Calculated properties

orthorhombic tantalum vanadium oxide (TaVO$_{5}$) (space group Cmcm) was studied in G0W0 from r2SCAN, where its smallest direct quasiparticle gap from G0W0 on top of r2SCAN equals 4.22 eV and its r2SCAN-based G0W0 direct–fundamental gap difference equals 0.06 eV.